An O atom (bonded to 2 In and 2 Zn; 3.04 Å from the defect) at an O vacancy (charge +2; the missing O was bonded to 2 In and 1 Zn; nearest metals In at 2.3 Å, In at 2.5 Å, Zn at 2.8 Å, Ga at 2.9 Å and Ga at 3.0 Å) in amorphous 2:1:3 indium-gallium-zinc oxide was studied in r2SCAN meta-GGA (remark: such values missed their lab check; a learned potential made the glass), where its nuclear quadrupole coupling constant C_Q of ¹⁷O equals 3.86 MHz and its EFG tensor asymmetry equals 0.49.
The removal of one surface atom as SiCl4(g) on initially bare, fully dehydroxylated (siloxane-bridged) α-quartz SiO2(0001) after loss of 3.5 O/nm² and uptake of 2 Cl per O lost (A = 1.44 nm² per surface cell) was studied in rev-vdW-DF2//r²SCAN+rVV10 (remark: not checked against measurements; a rebuilt layer, which a real surface needn't reach; an upper bound), where its energy cost of removal at the easiest site found, with any ligands abstracted from the surface equals 5.98 eV.
In on Ga's site next to a vacancy of N in wurtzite GaN (P63mc) (charge 0, spin 1/2, about Cs symmetry, nucleus: N with 4 Ga at 1.93 to 1.96 Å, 3.85 Å from the atom with the most spin, mean of 2 alike) was studied in HSE06 hybrid DFT, where its ¹⁴N principal hyperfine coupling constant (smallest in magnitude) equals 11.1 MHz, its intermediate-magnitude principal value of the ¹⁴N hyperfine tensor equals 11.2 MHz, its largest-magnitude principal component of the nitrogen-14 hyperfine interaction equals 14.0 MHz and its core contribution to A_iso(¹⁴N) equals -0.67 MHz.
Within r2SCAN meta-GGA, an O atom (bonded to 4 In at 2.12 to 2.54 Å) in a-InZnO (In:Zn = 5:1) (undefected host, quenched structure no. 5) (remark: such values missed their lab check; a learned potential made the glass) is found to have a nuclear quadrupole coupling constant C_Q of ¹⁷O of 2.96 MHz and an EFG tensor asymmetry of 0.61.
Within r²SCAN+rVV10, a single W adatom on Ta(110) with W in a quarter of its top layer (remark: the added element's arrangement is assumed) is found to have a d(ad–W), shortest, most stable site of 2.41 Å, an adatom height at the lowest-energy site, relative to the outermost atom of the clean surface of 1.65 Å, a net atomic charge from Bader analysis at the most stable site of -0.55 e and an adatom local spin magnetic moment, magnitude, by Hirshfeld analysis at the energetically most favourable site of 0.00 μ_B.
Within r²SCAN+rVV10//rev-vdW-DF2, the surface step Mo(C6H6)(ads) → Mo(ads) + C6H6(ads) on Mo5Si3(110) with Si termination (remark: this method puts whole depositions too far uphill) is found to have a ΔE_r (each adsorbed species calculated separately) of 2.55 eV.
A surface F atom (bonded to Al, and to Zr of the adsorbate; 0.1 Å below the adsorbate-free surface's top heavy atom; one of 2 alike) beside intact adsorbed ZrCl4 on AlN(0001) with 3/4 ML of F (1 ML = one per top-layer Al atom) (at a coverage of 1.00/nm²) was studied in r²SCAN ΔSCF on r²SCAN+rVV10 geometries (remark: its lab check passed, but had no case like this; the slab has an unscreened polarization field; the slab's own field lowers the top's lines by roughly 0.55 eV against the substrate's; a bond of the surface opens), where its binding energy E_b of the fluorine 1s level with respect to the vacuum level of the surface without adsorbates (calibrated to one measured line) equals 692.40 eV.
N on O's site next to N on O's site in monoclinic HfO2 (P21/c) (on the O site with 3 Hf neighbours at a mean 2.08 Å and the O site with 3 Hf neighbours at a mean 2.08 Å, net spin 0 μB at charge 0 and 1 μB at charge -1, in a metastable form at charge -1) was studied in HSE06 + one-dimensional multiphonon theory (remark: it has rearranged away from the named sites; one charge is never the lowest (negative U); such values missed their lab check badly, and real capture can be far faster), where its electron-capture cross section of the 0 charge state at 300 K, direct multiphonon process equals 7e-16 cm², its electron-capture cross section of the 0 charge state at 150 K, direct multiphonon process equals 8.9e-16 cm², its electron-capture cross section of the 0 charge state at 450 K, direct multiphonon process equals 6e-16 cm², its electron capture coefficient C_n at 300 K by direct multiphonon capture, initial charge state 0 equals 6.6e-09 cm³/s and its E_a of the electron capture cross section around 300 K, defect initially in charge state 0 equals -0.01 eV.
Within a collision-limit estimate on PBE0-D3(BJ), the gas-phase reaction TaCpCl4 → TaCl4 + Cp (remark: not checked against measurements) is found to have a log10 of the upper-bound first-order rate constant (s⁻¹) in the high-pressure limit at 200 °C of -9.9, a log10 of the upper-bound first-order rate constant (s⁻¹) in the high-pressure limit at 300 °C of -4.7 and a log10 of the upper-bound first-order rate constant (s⁻¹) in the high-pressure limit at 400 °C of -1.0.
Within RPBE on r²SCAN+rVV10 geometries, the short-circuited CoSi2/o-Hf0.5Zr0.5O2/CoSi2 heterostructure (polar Pca2_1 phase, Si-terminated electrodes, all layers (001)-oriented) (8 cation planes thick, ordered alloy, fluorite-type CoSi2 strained to fit the film, abrupt single-domain model, polarization counted from cubic fluorite, with 1 O added for each outermost cation at its top interface, polarized toward the top interface) (remark: not checked against measurements; the electrode is strained by up to 5.1%; an electrode reconstructed; includes any change in the interface's reconstruction) is found to have a formation energy of the O-rich interface from the stoichiometric one, referenced to O2 at 0 K without correction of -3.75 eV per O added.
An O atom (neighbours In at 2.06 Å (which has 5 O), In at 2.06 Å (5 O), In at 2.11 Å (6 O); 2.77 Å from the defect) at an O vacancy (charge 0; the missing O was bonded to 3 In and 1 Ga; nearest metals Ga at 1.5 Å, In at 2.0 Å, In at 2.4 Å, In at 2.5 Å and Ga at 3.5 Å) in a-InGaO (In:Ga = 1:1) was studied in r2SCAN meta-GGA (remark: such values missed their lab check; a learned potential made the glass), where its nuclear quadrupole coupling constant C_Q of ¹⁷O equals 5.92 MHz and its EFG tensor asymmetry equals 0.29.
A C atom (bonded to H and 2 C; C-C 1.36 to 1.45 Å; 3.1 Å above the adsorbate-free surface's top heavy atom) of adsorbed MgCp2 (with a ligand detached from its metal) on adsorbate-free β-Si3N4(0001) (at a coverage of 0.67/nm²) was studied in r²SCAN on r²SCAN+rVV10 geometries (remark: the surface is metastable, as it has a lower form; partly dissociated, with a bond stretched by over 18%; at best metastable, as a reacted form is lower; less sure, as electrons probably drifted into a level that the hole pulls down), where its Bader charge on core-ionised C, counting the hole's positive charge equals -1.27 e and its ΔN_Bader of the adsorbate (core-hole state minus ground state, overestimates charge transfer) equals 0.27.
Within optB88-vdW//rev-vdW-DF2, SiH4* → SiH3* + H* on CsCl-type RuSi(110), Ru/Si termination, 2.1 C(CH2)3 per nm² precoverage (0.97 nm² cell, tmm: trimethylenemethane) (remark: the same calculation in rev-vdW-DF2 missed its lab check on clean surfaces' barriers; it may split as it lands) is found to have an activation energy (E_a) relative to the adsorbed reactant state of 0.28 eV.
An O atom (bonded to 4 In; 3.64 Å from the defect) at an O vacancy (charge 0; the missing O was bonded to 4 In; nearest metals In at 1.9 Å, In at 2.1 Å, In at 2.3 Å, In at 2.8 Å and In at 3.9 Å) in non-crystalline In2O3 was studied in r2SCAN meta-GGA (remark: not checked against measurements; a learned potential made the glass; the structure isn't a minimum in HSE06; it may ionize in a larger cell; with the core hole its sign may differ), where its initial-state chemical shift of the O 1s binding energy from its mean in the defect-free film equals -0.38 eV and its initial-state O 1s core-level binding energy shift relative to the same atom in the defect-free structure equals -0.22 eV.
Within HISS, a Si dangling bond (backed by three O) with added NH2 near the interface of SiO2 on Si0.75Ge0.25(001) strained to Si (3.6 Å into the amorphous SiO2 from interface 2) (remark: one site in one model; shallow levels aren't counted; a lower structure may be missing) is found to have a q (E_VBM ≤ E_F ≤ E_CBM, Si0.75Ge0.25) of 0.00 e.
A freestanding 1.06 nm thick membrane with (100) surface orientation, made of TiN (Fm-3m) (5 atomic layers thick, top surface covered by an ordered fluorine overlayer at 5.6 atoms nm⁻²) was studied in RPBE on rescaled r²SCAN geometries (remark: this method missed its lab check on elements' work functions), where its work function Φ averaged over both faces equals 4.08 eV.